First-principles data

rev-vdW-DF2 predicts that the reaction SiH2Cl2* → SiH2Cl* + Cl* on Ni-terminated δ-Ni2Si(100) (axes b < a < c) precovered with 5.7 Cl per nm² (1.05 nm² cell) (remark: this method missed its lab check on clean surfaces' barriers; the barrier may be too high, as the path starts above the reactants' lowest state) has a reverse Ea relative to isolated adsorbed products of 0.95 eV, an ETS − E(gas-phase reactant) of -0.54 eV and a ΔEa,app (covered − clean), with gas-phase reference states of 0.74 eV.